Calculated properties

r2SCAN+rVV10 run on CH4MoN2O4 (#13) finished: electron mass (along a) = 2.4 m_e
r2SCAN meta-GGA run on LiCu2PdCl6 (P1) finished: electron mass (at 6° from b) = 1.9 m_e, electron mass (at 15° from c) = 5.2 m_e, electron mass (at 15° from the normal to the bc plane) = 14 m_e
r2SCAN+rVV10 run on Mg4CdTe5 (#156) finished: electron mass (in the ab plane) = 0.17 m_e, electron mass (along c) = 3.4 m_e
r2SCAN+U+rVV10 run on Mn3SnCl8 (#166) finished: electron mass (in the ab plane) = 2.3 m_e
r2SCAN+rVV10 run on SrSnSe2 (#123) finished: electron mass (in the ab plane) = 0.076 m_e, electron mass (along c) = 0.76 m_e
r2SCAN+U+rVV10 run on CsHgVCl6 (#5) finished: electron mass (along a) = 6.2 m_e
r2SCAN+U run on NaMn(AsO4)(CO3) (#4) finished: electron mass (along b) = 0.69 m_e, electron mass (at 6° from a) = 37 m_e, electron mass (at 6° from the normal to the ab plane) = 49 m_e
r2SCAN meta-GGA run on BaSrF4 (R-3m) finished: electron mass (in the ab plane) = 0.52 m_e, electron mass (along c) = 0.53 m_e
r2SCAN meta-GGA run on LiN3·H2O (#193) finished: electron mass (in the ab plane) = 1.1 m_e, electron mass (along c) = 1.3 m_e
r2SCAN meta-GGA run on post-aragonite barium carbonate finished: electron mass (along b) = 1.8 m_e, electron mass (along c) = 2.0 m_e, electron mass (along a) = 2.2 m_e
r2SCAN+U run on CaLaMnCrO6 (#7) finished: electron mass (normal to the ab plane) = 0.79 m_e, electron mass (along a) = 0.92 m_e, electron mass (along b) = 0.97 m_e
r2SCAN+rVV10 run on LaPSe (#62) finished: electron mass (along a) = 0.34 m_e, electron mass (along b) = 0.38 m_e, electron mass (along c) = 0.65 m_e
r2SCAN+rVV10 run on C10H5BrF6O3S (P-1) finished: electron mass (along b) = 4.2 m_e, electron mass (at 16° from c) = 19 m_e
r2SCAN+rVV10 run on Sr3O(OH)4 (#164) finished: electron mass (in the ab plane) = 0.47 m_e, electron mass (along c) = 0.52 m_e
r2SCAN+rVV10 run on 2H-tantalum diselenide finished: electron mass (in the ab plane) = 1.4 m_e, electron mass (along c) = 10 m_e
r2SCAN+rVV10 run on AgAlTeSe (#24) finished: electron mass (along c) = 0.16 m_e, electron mass (along a) = 0.18 m_e, electron mass (along b) = 0.19 m_e